Within r2SCAN+rVV10, orthorhombic KAs(001) grown on tetragonal SnO2(110) is found to have a work of separation of 0.950 J/m², a shortest distance across of 2.65 Å and an interface dipole of -3.51 eV.